First-principles data

## InAlP2 (P-4m2) with 6.25% C substitution for P (1.4×10²¹ cm⁻³), non-SOC calculation, ordered alloy host at its undoped r2SCAN lattice constants, periodic neutral impurity array
HSE06 on r²SCAN geometries results
remark: not checked against measurements
number of free holes contributed by each dopant atom: 1
calculated undoped host band gap: 2.265 eV